Calculated properties

* cubic BAs [F-43m], +3% biaxial strain in the (001) plane, other dimensions held: PET-OMat-S+D3(BJ) (machine-learned potential) strain energy 23.66 meV atom⁻¹, half-trace of the in-plane stress tensor (compression negative) 8.757 GPa
* cubic diamond (C), biaxially strained by -1% in the (001) plane: PET-MAD-S 1.6 (machine-learned potential) strain energy 4.052 meV atom⁻¹, half-trace of the in-plane stress tensor (compression negative) -11.56 GPa
* antifluorite Mg2Si, biaxially strained by -2.4% in the (001) plane: DFT-LDA strain energy 10.82 meV atom⁻¹, half-trace of the in-plane stress tensor (compression negative) -3.633 GPa
* AlBNAs [R3m, rhombohedral], biaxially strained by +0.8% in the (10-10) plane: PET-OMAD-S (machine-learned potential) strain energy 1.649 meV atom⁻¹, half-trace of the in-plane stress tensor (compression negative) 2.607 GPa
* GaAs, biaxially strained by +4.5% in the (001) plane: PET-MAD-S 1.6+D3(BJ) (machine-learned potential) strain energy 27.68 meV atom⁻¹, half-trace of the in-plane stress tensor (compression negative) 4.306 GPa
* ordered Mg0.5Hg0.5S [P-4m2, tetragonal], +2% biaxial strain in (001), no Poisson relaxation: PET-OMat-S (machine-learned potential) strain energy 6.728 meV atom⁻¹, half-trace of the in-plane stress tensor (compression negative) 2.065 GPa
* BeCdSSe [P3m1], -2.4% biaxial strain in the (0001) plane: DFT (PBEsol) strain energy 8.651 meV atom⁻¹, half-trace of the in-plane stress tensor (compression negative) -2.761 GPa
* ordered Si0.5Sn0.5 [P63mc, hexagonal], +2.25% biaxial strain in (0001), no Poisson relaxation: DFT-LDA strain energy 13.22 meV atom⁻¹, half-trace of the in-plane stress tensor (compression negative) 3.380 GPa
* Sc2InN3 [I4/mmm], -0.75% biaxial strain in the (001) plane: r2SCAN+rVV10 strain energy 1.916 meV atom⁻¹, half-trace of the in-plane stress tensor (compression negative) -3.205 GPa
* GaP, biaxially strained by -1% in the (001) plane: GFN1-xTB (tight binding) strain energy 1.524 meV atom⁻¹, half-trace of the in-plane stress tensor (compression negative) -1.105 GPa
* delafossite AgInO2, biaxially strained by +2.4% in the (0001) plane: DFT (PBEsol) strain energy 9.204 meV atom⁻¹, half-trace of the in-plane stress tensor (compression negative) 4.247 GPa
* Ge2Si [I41/amd, tetragonal], biaxially strained by +2% in the (001) plane: LAK strain energy 8.424 meV atom⁻¹, half-trace of the in-plane stress tensor (compression negative) 2.878 GPa